Simulation summary

According to r2SCAN+rVV10, a tetragonal Y2RuGa(101) slab (P4/mmm) (remark: perhaps lowered by a distortion) has a γ_surf of 1.62 J/m^2.

According to r2SCAN, a hexagonal Ni6Si2B(11-21) slab (P-62m) has a r2SCAN molecular adsorption energy of CH4 of -0.14 eV.

According to an optimally tuned hybrid (PBE-based, with a spin-orbit correction), orthorhombic Y2TiSnO7 (Imma) has a theoretical E_g^dir − E_g (optimally tuned hybrid) of 0.22 eV.

According to r2SCAN, hexagonal YAgPb (P-62m) has a volumetric mass density of 9.08 g/cm3, a formation energy with respect to competing phases of 19 meV per atom, an atomisation energy per atom of 3.77 eV/atom and a total DOS at the Fermi energy of 0.13 per eV per atom.

According to PBEsol, 0.5 µm of Al2Ga2As3P, doped to 1e15 cm⁻³ has an energy relative to the constituent binaries of 16.0 meV per atom.

At the DFT code and PySCF (periodic CASCI) level, Cr3+-doped Cs2LiInF6 compressed to 7 GPa shows an E(²E_g) of 1.920 eV, a Stokes shift of the quartet T_2 excited state of 0.494 eV and a luminescence energy of 1.410 eV.

According to r2SCAN+rVV10, orthorhombic BC2N (Amm2) has a theoretical band gap of 1.14 eV. When BC2N (phase not stated) is measured, the band gap is 2.1 eV (indirect, high-resolution EELS).

According to r2SCAN, a tetragonal HfCuGe2(112) slab (P4/nmm) has a r2SCAN molecular adsorption energy of NH3 of -1.40 eV.